Compound; Space group; System; Functional; Remark; Result
α-cristobalite SiO₂(101) surface with 4.9 single silanols/nm²; -; etch step (*CH2)Si(CH3)3 + HF(g) + H2O(g) → *CH3 + H2O(g) + SiF(CH3)3(g) (HF breaking the last Si-C back bond, with H2O as the proton's relay), 1.63 nm² cell; HSE06-D3(BJ)//r2SCAN+rVV10 with a ωB97M-V cluster correction; r2SCAN+rVV10 missed its lab check on barriers; "activation barrier relative to the adsorbed reactants 1.73 eV; TS energy relative to isolated reactants 0.43 eV; transition-state energy relative to the adsorbed products 2.47 eV; overall energy barrier (largest increase from any state to a subsequent one, including desorption) 1.73 eV"
antipolar orthorhombic Pbca HfO₂ with a lanthanum cation fraction of 6.25% and a compensating oxygen-vacancy concentration of 1.56% of O sites; -; clamped to the polar phase's (111) plane at -1% biaxial strain, in its own lowest orientation, one quasi-random Hf30La2O63 cell; DFT (PBEsol); not checked against measurements; theoretical band gap (counting any defect levels) 3.6 eV
hydroxyl-terminated α-Al₂O₃(0001) (15.3 μ-OH/nm²); -; band of the symmetric C-H stretch of CH2 bonded to two C (one mode per cell) at the reacting site after the step O-H* + Si(nPr)Cl3 → O-Si(nPr)Cl2* + HCl, 1.4 nm² cell; rev-vdW-DF2; "such values missed their lab check in r2SCAN+rVV10; the product may have lower forms"; band position (harmonic approximation) 2944 cm⁻¹
reaction Hf(CH3)2Cp2* → Hf(CH3)2(Cp)* + (Cp)* on Hf/N-terminated HfN(100); -; -; r2SCAN+rVV10//rev-vdW-DF2; "this method puts whole depositions too far uphill; an adsorbed state has a lower form, perhaps behind a barrier"; ΔE_rxn (species adsorbed separately) -2.05 eV
a Si dangling bond (backed by three Si) near the interface of HfSiO4 on Si(001); -; 0.5 Å into the Si from interface 2, the lower (001) face of Si against HfSiO4, total charge 0, reaction: Si• + H2O → Si-OH + H; HISS; "one path at one site in one model; the released atom ends up bonded, not free; an end point may not be fully relaxed; more than one step, with one saddle converged; not checked against measurements"; reverse activation energy 1.25 eV
cubic Y2O3; Ia-3; Ti on Y's site, on the Y site with 6 O neighbours at a mean 2.28 Å, net spin 1 μB at charge 0 and 2 μB at charge -1; HSE06 hybrid DFT; such energies were too low in their lab check; vertical photoionization energy for electron emission from charge state -1 1.69 eV
1T-HfS₂; P-3m1; Cu-on-Hf substitution; r2SCAN+rVV10 with HSE06 band edges; "a lower state may be missing; this method missed its lab check on levels"; "zero-phonon line (ZPL) for hole capture at q = -2 0.96 eV; relaxation energy E_rel (hole capture, initial charge -2) 0.54 eV; average phonon energy for hole capture in charge state -2 19 meV; lower-bound estimate of the Huang–Rhys parameter S for hole trapping in charge state -2 28.7; classical barrier ΔEb for non-radiative hole capture in the -2 charge state 0.08 eV; photoluminescence linewidth at 300 K for recombination of a valence-band hole with the defect in charge state -2 0.40 eV"
β-Si₃N₄(0001) surface with 6.0 OH groups and 6.0 NH groups per nm²; -; etch step (*N)2(*NH)Si(OH) + HF(g) + H2O(g) → (*N)(*NH)SiF(OH) + *NH + H2O(g) (HF breaking the Si-N back bond (to *N), with H2O as the proton's relay), 1.50 nm² cell; rev-vdW-DF2//r2SCAN+rVV10; "r2SCAN+rVV10 missed its lab check on barriers; a higher saddle may lie on the way; the saddle covers only a later part of the step; the surface is metastable, as it has a lower form"; "activation barrier relative to the adsorbed reactants 1.25 eV; TS energy relative to isolated reactants 0.07 eV; overall energy barrier (largest increase from any state to a subsequent one, including desorption) 1.25 eV"
monoclinic HfO2; P21/c; Sr on Hf's site next to Ta on Hf's site, charge -1; r2SCAN meta-GGA; such values missed their lab check; "initial-state O 1s BE shift vs. pristine bulk (one atom, 3.2 Å from defect center) -0.36 eV; initial-state O 1s BE shift vs. pristine bulk (one atom, 3.3 Å from defect center) -0.60 eV; initial-state O 1s BE shift vs. pristine bulk (one atom, 3.4 Å from defect center) 0.03 eV; initial-state O 1s BE shift vs. pristine bulk (one atom, 3.6 Å from defect center) -0.64 eV; initial-state O 1s BE shift vs. pristine bulk (one atom, 3.8 Å from defect center) 0.13 eV; initial-state O 1s BE shift vs. pristine bulk (one atom, 4.0 Å from defect center) -0.66 eV"
wurtzite AlN; -; Sb-on-N substitution, net spin 0 μB at charge +6 and 1 μB at charge +5; HISS; "one charge is never the lowest (negative U); an unsure charge correction"; "ΔQ (+6/+5) 2.96 amu^½ Å; maximum atomic displacement between charge states +6 and +5 0.22 Å"
Ta(NMe2)5 adsorbed on bare GaAs(110); -; coverage 0.74 per nm², intact; r2SCAN+rVV10; -; "length of the shortest adsorbate-to-surface Ta-As bond 2.99 Å; length of the shortest adsorbate-to-surface N-Ga bond 2.03 Å; maximum change in Ta–N bond length upon adsorption 0.338 Å; maximum change in C–N bond length upon adsorption 0.025 Å; maximum change in C–H bond length upon adsorption -0.013 Å"
rhombohedral Sb2Te3; R-3m; interstitial Au; r2SCAN+rVV10 with HSE06 band edges; "an unsure finite-size correction; a lower state may be missing; spin-orbit coupling matters here, and is left out; less sure for a partly filled d or f shell; this method missed its lab check"; "(1+/1−) defect level above the top of the valence band 0.30 eV; (1+/1−) defect level below the bottom of the conduction band 0.13 eV"
Mn-doped 4H-SiC (P6₃mc, 1.56% of Si sites substituted, 7.6×10²⁰ cm⁻³); -; periodic array of neutral dopants, site beside 4 C (quasi-cubic), at the undoped r2SCAN lattice, site symmetry 3m, no spin-orbit coupling; HSE06 on r2SCAN geometries; "not checked against measurements; another form is close in energy, and other methods may prefer it; one dopant per cell can't show mixed charge states"; number of mobile carriers per dopant in the bands of the host 0.00
N₂H₄* → NH₂NH* + H* on Rh(211) precovered with 2.8 CH₂CHCH₂/nm²; -; 1.07 nm² cell; rev-vdW-DF2; "not checked against measurements; the layer rearranges into a higher form than its reference, and a lower one may exist"; ΔE_rxn (species adsorbed separately) -0.20 eV
F_O in amorphous In-Zn oxide (In:Zn = 1:5); -; mean over sites; DD-PBE0; "a learned potential made the glass; not checked against measurements; the sites that gave a value needn't be typical; some of the neutral vacancies are shallow in r2SCAN, and may ionise in a larger cell"; Fermi level, counted upwards from the conduction band minimum, at which the ion takes two electrons and parts into a neutral O vacancy and a distant ion (charge +1) 0.52 eV
amorphous Ga-Zn oxide (Ga:Zn = 1:2); -; O atom (bonded to 1 Ga and 2 Zn at 1.82 to 1.96 Å) (the lower in coupling of 2 such), defect-free, quenched sample 5; HSE06 on r2SCAN geometries; "such values missed their lab check; a learned potential made the glass"; ¹⁷O quadrupolar coupling constant C_Q 5.02 MHz
clean Ta(110) single-crystal surface; -; ordered monolayer of the thiol C7H8S (R-SH → RS* + ½ H2, R = benzyl), 5.21 molecules per nm², 2 per cell; BEEF-vdW on rev-vdW-DF2 geometries; "this kind of calculation missed its lab check; such changes were mostly too negative"; ΔΦ -2.07 eV
Co; P6₃/mmc; isolated 1.1 nm thick (11-20) slab, 9 atomic layers; r2SCAN on rescaled PBEsol geometries; not checked against measurements; "per-atom excess energy E_exc vs. bulk (0 K) 0.290 eV/atom; excess energy per unit nominal surface area at 0 K 2.44 J/m2"
defect complex of C_O and H near the interface of amorphous Al₂O₃ on amorphous InGa₃Zn₂O₈; -; 1.0 Å into the amorphous InGa3Zn2O8 from interface 1; HSE06 hybrid DFT; "one site in one model; the passivant doesn't stay bonded at the defect"; net spin magnetic moment in charge state +3 0.00 μ_B
amorphous indium gallium zinc oxide with an atomic ratio of In:Ga:Zn = 10:1:1; -; "Ga atom (with a share of the trapped electrons; neighbours O at 1.89, 1.89 and 1.95 Å; nearest metal In at 2.88 Å; 1.5 Å from the defect) at an O vacancy (charge 0; the missing O was bonded to 3 In and 1 Ga; nearest metals Ga at 1.5 Å, In at 2.2 Å, In at 2.2 Å, In at 2.8 Å and In at 3.6 Å)"; HSE06 on r2SCAN geometries; "such values missed their lab check; a learned potential made the glass; the structure isn't a minimum in HSE06; includes a lasting rearrangement of the glass; the sign means little, as η is near 1"; "⁷¹Ga quadrupole coupling constant (C_Q) 16.4 MHz; electric-field-gradient (EFG) asymmetry η 0.94"
Te-doped AlSb (F-43m, 6.25% of Sb sites substituted, 1.1×10²¹ cm⁻³); -; periodic array of neutral dopants, at the undoped r2SCAN+rVV10 lattice, no spin-orbit coupling; LAK on r2SCAN geometries; not checked against measurements; "EV(doped) − EV(undoped) with the host cores aligned -0.109 eV; fraction of spectral weight preserved at the valence band edge 97 %; VBM weight on Te 2.6 %; doping-induced conduction band edge shift (aligned at the host cores) -0.085 eV; band-unfolding weight of the CBM state 93 %; proportion of the CBM wavefunction residing on Te 6.6 %"
WSSe bilayer on the AbA BcB-to-AbA CaC sliding path, upper layer S-W-Se and lower layer Se-W-S (bottom to top); -; at -4% biaxial strain, sites lettered from the bottom, anions in capitals; optB86b-vdW; "not checked against measurements; sensitive to the choice of valence shells"; "Eb 25.58 meV Å⁻²; potential energy barrier for sliding one layer over the other 13.58 meV per unit cell; E_barrier/A for interlayer sliding 1.629 meV Å⁻²; theoretical shear strength for interlayer slip 460 MPa"
anatase TiO2 (I41/amd) with Sn on 1.56% of the Ti sites (4.6×10²⁰ cm⁻³); -; periodic array of neutral dopants, at the undoped r2SCAN lattice; r2SCAN meta-GGA; not checked against measurements; "mean linear eigenstrain of the cell 0.113 %; c-axis lattice strain upon cell relaxation 0.222 %; relative change in lattice parameter perpendicular to c at zero stress 0.058 %; relative change in lattice parameter per unit dopant concentration 2.47 Å3; theoretical shift in band-gap energy when only the dopants' lattice strain is included 0.002 eV"
bare (10-10)-oriented GaN substrate; -; "etch step (*N)2(*NH)GaF → the surface without it + GaF(g) (GaF leaving; once the site has reacted with 1 HF), 0.99 nm² cell"; r2SCAN+rVV10; "not checked against measurements; a spin crossing wasn't calculated; it's only for a move to another site; the saddle may be that of another motion"; "Ea 3.70 eV; transition-state energy relative to the adsorbed products 0.10 eV; overall energy barrier (largest increase from any state to a subsequent one, including desorption) 6.49 eV"
amorphous Ga2O3; -; "O atom (bonded to 3 Ga; 3.16 Å from the defect) at an O vacancy (charge +2; the missing O was bonded to 3 Ga; nearest metals Ga at 1.6 Å, Ga at 2.0 Å, Ga at 2.1 Å, Ga at 3.6 Å and Ga at 3.6 Å)"; r2SCAN meta-GGA; "such values missed their lab check; a learned potential made the glass; includes a lasting rearrangement of the glass; the sign means little, as η is near 1"; "¹⁷O quadrupolar coupling constant C_Q 4.95 MHz; electric-field-gradient (EFG) asymmetry η 0.94"
TiC; Fm-3m; Sn-on-C substitution; r2SCAN meta-GGA; -; "QTAIM atomic charge q(Sn) -0.24 e; local magnetic moment on Sn 0 μ_B; Ω_rel 18.7 Å3; minimum Sn-Ti distance 2.45 Å; minimum Sn-C distance 3.08 Å"
zinc-blende GaP; -; K-on-Ga substitution; HSE06 hybrid DFT; -; photoluminescence linewidth at 300 K for recombination of a valence-band hole with the defect in charge state -2 0.33 eV
bare MgO(100); -; "band of the C-H stretch of CH3 bonded to N (the 3rd highest in wavenumber of 3 such; 2 modes per cell) at the reacting site after the step SiMe3(NMe2) → SiMe3* + NMe2*, 1.4 nm² cell"; HSE06-D3(BJ); the product may have lower forms; mean length of the bonds involved in the stretch 1.121 Å
reaction Ru(C6H6)(chd)* → Ru(cyclo[CCHCHCHCHCH])(chd)* + H* on Ru(10-15) precovered with 5.9 O per nm²; -; 1.69 nm² cell, chd: 1,3-cyclohexadiene; rev-vdW-DF2; "the layer rearranges into a higher form than its reference, and a lower one may exist; the search may have missed a lower arrangement of the layer"; "dTS(C-H), breaking bond 1.68 Å; imaginary frequency of the transition state (magnitude, rigid slab) 703 cm⁻¹; net atomic Bader charges summed over the adsorbate in the transition state -0.19 e; change in forward activation energy on including zero-point energy -0.14 eV"
uncovered (100) face of copper; -; band of the antisymmetric deformation of CH3 bonded to N (3 modes per cell) at the reacting site after the step SiMe3(NMe2) → SiMe3* + NMe2*, 1.0 nm² cell; DFT (PBEsol); "not checked against measurements; the product may have lower forms"; infrared band strength per cell for out-of-plane polarisation 3.3 km/mol
Mo(110) slab with a p(2×1) array of O adatoms in threefold-coordinated hollows (½ monolayer); -; "Cl atom (bonded to W; Cl-W 2.29 Å) of intact adsorbed WCl5, coverage 0.89 per nm²"; RPBE ΔSCF on r2SCAN+rVV10 geometries; "its lab check passed, but had no case like this; partly dissociated, with a bond stretched by over 18%; at best metastable, as a reacted form is lower; may include a change of magnetic state"; Cl 2p3/2 BE (vs. EF, one-point calibration to experiment) 198.01 eV
oxygen vacancy in amorphous gallium–zinc oxide (Ga:Zn atomic ratio 2:1); -; 168-atom sample no. 6; HISS + transition-state theory with r2SCAN prefactors; "a learned potential made the glass; not checked against measurements"; "log D (base 10, D in cm²/s) at 100 °C with EF pinned at the CBM and trapping in the 0 charge state -45.1; log D (base 10, D in cm²/s) at 200 °C with EF pinned at the CBM and trapping in the 0 charge state -35.8"